First-principles data

Within DFT (r2SCAN), a copper-for-gold substitution (Cu$_\text{Au}$) in Au$_{2}$ZnGa$_{2}$ [P6$_{3}$/mmc] (1 in 12) is found to have a substitution energy of 0.59 eV.

Within DFT (r2SCAN), the Ba$_{5}$AuAg$_{4}$ (110) surface [P4/mmm] (11.3 Å film) is found to have a mean distance to the nearest neighbour of 3.349 Å, a distance between the film's outermost nuclei of 8.962 Å and a shortest distance between two atoms of 3.283 Å.

Pd substituting for Pt (site 2 of 3) in Pt5Zn [P4/mmm] (1 in 20) was studied in DFT (r2SCAN), where its lattice constant a equals 2.768 Å, its lattice constant c equals 11.67 Å, its mean distance from the doped site to its 12 nearest neighbours equals 2.752 Å and its change in volume per atom equals -0.167 %.

Within hybrid DFT (HSE06), a neutral Sc vacancy in Sc3Cu4Sn2 [P31m] (27-atom cell, from the pure elements) (remark: doubtful: it includes the strain energy of another functional's geometry) is found to have a formation energy of 2.54 eV.

SrCuPtGe$_{2}$ [I$\bar{4}$m2] was studied in DFT (r2SCAN), where its volume equals 19.3 Å³ per atom.

Within TM, an isolated sheet of ordered GaTe$_{0.5}$Se$_{0.25}$S$_{0.25}$ is found to have an ionization energy of 5.56 eV.

Within SevenNet-0 (machine-learned potential), a neutral Al vacancy in TiFe3Al2 [P4/mmm] (24-atom cell, from the pure elements) is found to have a formation energy of 3.42 eV.

Ta2Mo3 [R-3m] was studied in DFT (PBEsol), where its elastic constant C33 equals 346.5 GPa, its elastic constant C44 equals 120.9 GPa, its Poisson's ratio (Hill average) equals 0.319, its longitudinal speed of sound in a polycrystal equals 5.418 km/s, its transverse speed of sound in a polycrystal equals 2.794 km/s and its elastic Debye temperature equals 368.4 K.

TiMnFeCo [F$\bar{4}$3m] was studied in SevenNet-0 (machine-learned potential), where its longitudinal speed of sound in a polycrystal equals 4.995 km/s, its transverse speed of sound in a polycrystal equals 2.278 km/s and its elastic Debye temperature equals 331.5 K.

the Ca$_{2}$Ir$_{2}$In (100) surface [P4/mbm] (6.9 Å film) was studied in DFT-LDA (remark: doubtful: it includes the strain energy of another functional's geometry), where its surface energy equals 1.56 J/m².

Within SevenNet-0 (machine-learned potential), CaY$_{2}$GaO [P4/mmm] is found to have an elastic constant C44 of 28.08 GPa, a Poisson's ratio (Hill average) of 0.301, a longitudinal speed of sound in a polycrystal of 5.252 km/s, a transverse speed of sound in a polycrystal of 2.800 km/s and an elastic Debye temperature of 338.8 K.

An iron-for-cobalt substitution (Fe$_\text{Co}$) in C15 HfCo$_{2}$ (1 in 16) was studied in DFT (PBEsol), where its substitution energy equals 0.13 eV.

A (0001) surface slab of V$_{3}$Ru$_{2}$Fe$_{2}$ (about 12 Å thick (on the ordered crystal's own axes)) was studied in DFT (PBEsol) (remark: doubtful), where its lattice constant a equals 4.107 Å, its mean distance to the nearest neighbour equals 2.385 Å and its height between the outermost atoms equals 10.35 Å.

Cd substituting for B (next to 4 N) in B5N4As [Imm2] (1 in 25) was studied in DFT-LDA, where its density of states within about 0.4 eV of the Fermi level equals 0.035 states/eV per atom.

Within hybrid DFT (HSE06), In5AlP4Sb2 [Pmm2] is found to have a calculated widest gap near the Fermi level of 0.750 eV and a calculated gap between filled and empty levels of 0.750 eV.

Within EAM (force field), Fe$_{2}$Pd$_{3}$Ni$_{7}$ [Cmmm] is found to have a volume of 12.2 Å³ per atom.

Within hybrid DFT (HSE06), the Sr$_{2}$InAs$_{2}$ (100) surface [Cmc2$_{1}$] (6.5 Å film) is found to have a calculated band gap of 0.00 eV.

ordered EuSe$_{1.5}$S$_{0.5}$ [Imm2] was studied in PET-OMat-S (machine-learned potential), where its shear modulus (Hill average) equals 15.42 GPa, its Young's modulus (Hill average) equals 39.83 GPa, its highest zone-centre vibration of the computed cell equals 379.7 cm⁻¹, its energy of mixing from EuSe2 and EuS2 in the Immm structure equals 21.05 meV/atom, its Poisson's ratio (Hill average) equals 0.292 and its longitudinal speed of sound in a polycrystal equals 3.014 km/s.

the TiNb$_{4}$Ge$_{3}$ (101) surface [I4/mcm] (6.7 Å film) was studied in DFT (PBEsol), where its density of states within about 0.2 eV of the Fermi level equals 0.838 states/eV per atom.

Within DFT (r2SCAN), Ta$_{2}$P [I4/mcm] is found to have a lattice constant a of 5.965 Å, a lattice constant c of 5.226 Å, a density of 14.04 g/cm³, a mean distance to the nearest neighbour of 2.578 Å and a mean distance from P to its 10 nearest neighbours of 2.585 Å.

copper molybdate-III was studied in DFT-LDA (remark: not the ground state; doubtful: the run may have ended in a false, metastable or unconverged electronic or spin state), where its largest spin moment on one atom equals 0.000 μB.

Within DFT (r2SCAN), the (110) surface of CaY2Pd [P4/mmm] (5.0 Å film) is found to have a density of states within about 0.2 eV of the Fermi level of 0.986 states/eV per atom.

An indium-for-aluminum substitution (In$_\text{Al}$) in Mg$_{4}$Pt$_{5}$Al [P4/mmm] (1 in 4) was studied in r2SCAN+SOC (remark: doubtful: it includes the strain energy of another functional's geometry), where its substitution energy equals 1.85 eV.

Within PET-OMat-S+D3(BJ) (machine-learned potential), a germanium-for-arsenic substitution (Ge$_\text{As}$) (site 6 of 6) in InGa$_{3}$Al$_{2}$As$_{6}$ [P1] (1 in 12) is found to have a substitution energy of 1.34 eV.

Within DFT (PBEsol), In substituting for Mn in ScMnF5 [C2/c] (1 in 4) is found to have a net spin moment of the cell of 16 μB and a largest spin moment on one atom of 4.247 μB.

Within DFT (r2SCAN), a rhenium-for-silicon substitution (Re$_\text{Si}$) (4-fold site) in benitoite-type BaSi$_{4}$O$_{9}$ (1 in 8) (remark: doubtful) is found to have a calculated widest gap near the Fermi level of 2.300 eV.

the BaMgO$_{2}$ (010) surface [Pnma] (8.7 Å film) was studied in WC, where its electron affinity equals 0.80 eV.

the ordered SrMg$_{0.5}$Zn$_{0.5}$ (110) surface [P4/mmm] (5.5 Å film) was studied in DFT (r2SCAN), where its work function equals 2.63 eV.

Within DFT (PBEsol), the Ti$_{2}$GaGe$_{3}$ (010) surface [Amm2] (10.9 Å film) is found to have a surface energy of 1.93 J/m².

the B2 LuCd (110) surface (10.2 Å film) was studied in rev-vdW-DF2 (remark: doubtful: it includes the strain energy of another functional's geometry), where its surface energy equals 1.22 J/m².

A (0001) surface slab of Ru$_{4}$Co (about 11 Å thick ({111} on the underlying cubic axes)) was studied in DFT (r2SCAN), where its density of states within about 0.2 eV of the Fermi level equals 1.250 states/eV per atom, its spin polarisation near the Fermi level equals 4.34 % and its largest spin moment on one atom equals 1.924 μB.

Within PBEsol+SOC, the MnGaAl$_{2}$ (100) surface [I4/mmm] (3.7 Å film) is found to have a calculated band gap of 0.00 eV.